DFT results

Calculations on ZnFeHf2 [P4/mmm, tetragonal] with PBEsol yield a bulk modulus K of 144 GPa.